Calculated properties

According to DFT (r2SCAN), hexagonal HfMoN₂ (P6̄m2) has a near-Fermi-level density of states (DOS, window half-width ≈ 0.2 eV) of 0.552 states/eV per atom, an average Fermi velocity of 2.694 10⁵ m/s, a ħω_p (directional average) of 3.637 eV, an intraband plasma frequency ωp (E ∥ ab) of 3.851 eV, a bare c-axis plasma frequency ωp,c of 3.165 eV and a ρ0λ averaged over transport directions of 11.59 10⁻¹⁶ Ω m².